Calculated properties

Zn<sub>2</sub>GeSiP<sub>4</sub> (space group I-4), Al atom occupying a Zn lattice site (AlZn), site 2a at 0 0 0 by hybrid DFT (HSE06) -> transition level above valence band (+1/0) 1.83 eV, transition level below conduction band (+1/0) 0.05 eV